According to r²SCAN+rVV10, a-Si71C29 (2.184 g/cc) (remark: a learned potential made the glass) has a modulus of elasticity of 115 GPa, an average bond length of 2.115 angstrom, a ΔEf of 0.331 eV per atom and a hydrostatic pressure of -5.0 GPa.
According to r²SCAN+rVV10, amorphous 33.1La2O3-24.4Ta2O5-42.5HfO2 (mol%) (remark: a learned potential made the glass) has a mass density ρm of 7.633 g/cm^3, a modulus of elasticity of 96.9 GPa, an average cation coordination of 6.58, an average bond length of 2.262 angstrom and a ΔEf of -3.56 eV per atom.
At the r²SCAN with HSE06's shift level, a-Ge47S32Se21 (remark: a learned potential made the glass; this method failed a lab check: Tauc gap, between like materials) shows a computed Tauc gap of 1.21 eV.
According to DFT-r2SCAN, amorphous Fe67P18Si10B5 (remark: a learned potential made the glass) has a mass density ρm of 6.675 g/cm^3, a mean coordination number ⟨r⟩ of 11.5, an average bond length of 2.514 angstrom and a ΔEf of -0.118 eV per atom.
According to DFT-r2SCAN, a-Zr0.53Hf0.47O1.634N0.244 (remark: a learned potential made the glass) has a static relative permittivity εr of 23.5.
At the r²SCAN+rVV10 level, amorphous In83Sn12Si5 oxide (remark: a learned potential made the glass) shows a mass density ρm of 6.699 g/cm^3, a modulus of elasticity of 115 GPa, an average cation coordination of 5.64, an average bond length of 2.135 angstrom and a ΔEf of -1.86 eV per atom.
According to r²SCAN with HSE06's shift, amorphous 54.1In2O3-9.8Ga2O3-19.7ZnO-16.4SnO2 (mol%) (remark: a learned potential made the glass) has a refractive index n at λ = 633 nm of 2.113.
At the r²SCAN+rVV10 level, amorphous Sb56Te31Se13 (remark: a learned potential made the glass) shows a mass density ρm of 5.878 g/cm^3, a modulus of elasticity of 23.9 GPa, a mean coordination number ⟨r⟩ of 2.78, an average bond length of 2.857 angstrom and a ΔEf of -0.00305 eV per atom.